Computed values

r²SCAN+rVV10 predicts that Li/P co-doped zinc-blende AlN (8.33% Li and 8.33% P, as fractions of cation sites) (unstressed, disorder represented by a single Al₄₀Li₄P₄N₄₈ quasirandom cell) has a mean Bader charge on Al atoms of 2.49 e, a mean Bader charge on P atoms of 3.43 e, a mean Bader charge on Li atoms of 0.87 e and a mean Bader charge on N atoms of -2.44 e.